DFT results

crystal; symmetry; functional; result
Ta4W5; P-3m1; MACE-MPA-0 (machine-learned potential); lowest Γ-point phonon frequency excluding acoustic modes (imaginary reported as negative) 101.0 cm-1
VWSi2C4; P3m1; MACE-MPA-0 (machine-learned potential); B0 189 GPa